| formula | system | functional | heat of solution of Ge on B's site [eV] | heat of solution of Ge on B's site at saturation [eV] | change of volume by one atom of Ge on B's site [Å³] | binding energy of Ge on B's site with a vacancy [eV] |
|---|---|---|---|---|---|---|
| hR24-WB3 | isolated Ge impurity | r²SCAN | 4.16 | 4.16 | 11.0 | 2.77 |